Computed values

With HSE06 (partly with r²SCAN force constants) + T-matrix and Boltzmann transport, we obtain for interstitial Li in ZnInGaO4 (space group R3m) (ordered model, charge +1, no free-carrier scattering, 1e20 defects/cm³, 300 K, relaxation-time approximation) (remark: the same calculation in r2SCAN missed its lab check on dopants that give free carriers; the defect's scattering is probably a little low; the real, disordered material conducts heat much less well) a phonon mean free path (MFP) at which cumulative κ reaches 50% of the total of 190 nm.